Computed values

Formula	Space group	Method	Phonon mean free path at 50% cumulative lattice thermal conductivity at 300 K (BTE, r2SCAN) [nm]	Γ_4ph/Γ_total of heat-carrying phonons at 300 K (r2SCAN, BTE) [%]
Zr3Te2S4	P3m1, No. 156	r2SCAN+rVV10	38.8	5.9
Ga4In2O9	P-3c1, No. 165	r2SCAN meta-GGA	43.7	6.8